CdTlSb in #62 by r2SCAN+rVV10 → Sb NQCC (absolute value) 30.2 MHz, position of the highest-frequency peak in the antimony NQR spectrum 9.02 MHz